[r2SCAN meta-GGA] Si [Fd-3m], Tl on Si's site at the 90° Shockley partial, Burgers vector 1/6⟨112⟩, line along ⟨110⟩, glide plane (111), core structure: glide set, with the single-period reconstruction, one defect per 15.4 Å of line: d_NN(Tl) at the dislocation core, q = -1 = 2.56 Å, Löwdin Q(Tl), core site, charge state -1 = -0.20 e, distance of the lowest-energy site from the dislocation core centre, charge state -1 = 3.5 Å, excess Voronoi volume, in the undecorated dislocation core, of the lowest-energy site for defect charge -1 = 6.3 %